Calculated properties

| crystal | space group | functional | magnetic moment per atom [Bohr magnetons per atom] |
|---|---|---|---|
| ordered Hf₀.₅Zr₁.₅Cu | P4/mmm | DFT (r2SCAN) | 0.15 |
| Tl₂PbCuF₆ | P1̄ | DFT (r2SCAN) | 0.00 |
| La10In3As3 | P-62m | DFT (r2SCAN) | 0.03 |
| Na₃Cd₂FeO₆ | C2/m | r2SCAN+U | 0.00 |
| V₃GaAl | C2/m | DFT (r2SCAN) | 0.00 |
| Ti₅Fe₄Ni | P4/mmm | DFT (r2SCAN) | 0.14 |
| La₆Al₇ | R3̄m | DFT (r2SCAN) | 0.04 |
| Cs2Np3O8(SeO3)2 | P-1 | DFT (r2SCAN) | 0.00 |